Q: What does DD-RSH-CAM give for P on Hf's site in HfO2 in Pca21?
A: The shortest P–O bond length, q = +1 is 1.53 Å, the off-center distance of the P dopant, charge state +1 is 0.78 Å, the shortest P–O bond length, q = -1 is 1.62 Å and the off-center distance of the P dopant, charge state -1 is 0.61 Å.